{"formula": "bare (100) face of TiN", "case": "reaction [C6H6N]* + MoO2Cl2 → Cl* + [C6H6N]MoO2Cl at a full inhibitor layer of aniline (bound by aniline → C6H6N* + ½ H2; 4.5 per nm²), 1.78 nm² cell", "xc": "rev-vdW-DF2//r2SCAN+rVV10", "remark": "not checked against measurements; in the adsorbed product the ligand only bridges to the surface", "final-state energy with products adsorbed, relative to reactants at infinite separation [eV]": -1.17}
{"formula": "fragmentation of gas-phase MgCl(OH)⁺ to OH⁺ and neutral MgCl", "xc": "ωB97M-V//ωB97X-D3(BJ)", "remark": "not checked against measurements", "energy of dissociation at 0 K [eV]": 6.92}
{"formula": "interstitial H near the interfaces of the Si(001)/SiO2/Hf0.5Zr0.5O2 stack", "case": "2.0 Å into the amorphous Hf0.5Zr0.5O2 from interface 3, the second interface of SiO2 with Hf0.5Zr0.5O2, bonded to 1 O at charge +1, bonded to 1 Hf + 1 Zr at charge -1", "xc": "DFT-HSE06", "remark": "one site in one model; its depth differs with its charge", "total spin moment in charge state -1 [Bohr magnetons]": 0.00, "minimum bond length at the H atom (H–Zr bond), charge state -1 [angstrom]": 2.006, "IAO charge of the H atom, charge state -1 [e]": -0.36}
{"formula": "Ni(Me-amd)2 adsorbed on Ni-terminated δ-Ni2Si(100) (axes b < a < c) precovered with 6.4 CH3 per nm²", "case": "1.57 nm² cell, Me-amd: N,N'-dimethylacetamidinate", "xc": "rev-vdW-DF2", "remark": "the surface itself rearranges; the layer rearranges into a higher form than its reference, and a lower one may exist", "total net Bader charge summed over the adsorbate atoms [e]": -0.53, "work function change upon adsorption, ΔΦ [eV]": -0.69, "harmonic ν_max of the adsorbate [cm⁻¹]": 3061}